Simulation summary

We ran r2SCAN+rVV10 shifted to the HSE06 gap on USe₂Cl₂ (C2/m, #12) and found that its refractive index at 589 nm (at 41° from c) is 2.49, its refractive index at 589 nm (along b) is 2.74 and its refractive index at 589 nm (at 19° from a) is 2.79.
When Ra₃CdTa₂O₉ (P3̄m1, #164) is calculated with r2SCAN shifted to the HSE06 gap, the refractive index at 589 nm (across c) is 2.10 and the refractive index at 589 nm (along c) is 2.09.
When C₄H₁₆I₄N₂O₂Pb (P2₁/c, #14) is calculated with r2SCAN+rVV10 shifted to the HSE06 gap, the refractive index at 589 nm (perpendicular to the bc plane) is 2.12, the refractive index at 589 nm (along c) is 2.22 and the refractive index at 589 nm (along b) is 2.25.
We ran r2SCAN+rVV10 shifted to the HSE06 gap on Cs₂GeOS₂ (C2/m, #12) and found that its refractive index at 589 nm (along b) is 1.79, its refractive index at 589 nm (at 57° from c) is 1.88 and its refractive index at 589 nm (at 17° from a) is 2.00.
We ran r2SCAN shifted to the HSE06 gap + spin-orbit coupling on Sb₂OTe₂ (C2/m, #12) and found that its refractive index at 589 nm (at 5° from a) is 4.27, its refractive index at 589 nm (along b) is 5.28 and its refractive index at 589 nm (nearly perpendicular to the ab plane) is 5.20.
When ordered Hf₀.₇₅Zr₀.₂₅S₂ (R3̄m, #166) is calculated with r2SCAN+rVV10 shifted to the HSE06 gap, the refractive index at 589 nm (across c) is 3.31 and the refractive index at 589 nm (along c) is 2.72.
When NdTeF (P4/nmm, #129) is calculated with r2SCAN shifted to the HSE06 gap, the refractive index at 589 nm (across c) is 3.20 and the refractive index at 589 nm (along c) is 2.90.
We ran r2SCAN shifted to the HSE06 gap on Ta₂Rh₂GaSb (I4̄2d, #122) and found that its refractive index at 589 nm (across c) is 5.25 and its refractive index at 589 nm (along c) is 5.49.